Simulation summary

H<sub>4</sub>O<sub>2</sub>SSeSi<sub>2</sub> (space group Pc, #7), at 2 GPa by r2SCAN+D3(BJ) => hole mass (harmonic mean over directions) 2.537 m_e
CuFe<sub>2</sub>Zr<sub>3</sub> (space group Cmmm, #65), -1% biaxial strain in the (001) plane by AM05 => density of states within about 0.2 eV of the Fermi level 0.735 states/eV per atom
LiAlTe2 (space group I-42d), on the lattice of LiGaTe2 by GW (G0W0@PBE) => calculated smallest direct gap 3.224 eV
AlLiPdSc (space group I-4m2, #119) by r2SCAN meta-GGA => density 4.814 g/cm³, mean distance to the nearest neighbour 2.748 Å, lattice constant a 4.488 Å, lattice constant c 6.348 Å, mean distance from the Pd site to its 8 nearest neighbours 2.748 Å
Co<sub>2</sub>Fe<sub>3</sub> (space group I4/mmm, #139) by r2SCAN+rVV10 (remark: doubtful: it includes the strain energy of another functional's geometry) => formation energy -0.11 eV per atom
Al<sub>2</sub>BaF<sub>10</sub>Sr (space group Imm2, #44) by SG4 (remark: doubtful: it includes the strain energy of another functional's geometry) => formation energy -3.44 eV per atom
F<sub>6</sub>NS<sub>2</sub>Sb (space group C2/m, #12), at 4 GPa by r2SCAN+D3(BJ) => volume 14.0 Å³ per atom
In<sub>7</sub>Pt<sub>4</sub>Rh<sub>2</sub>Sn (space group Pm, #6), -0.8% uniaxial strain along [100] by r2SCAN meta-GGA => longest distance from Rh to its first shell of neighbours 2.787 Å, mean transverse strain 0.365 %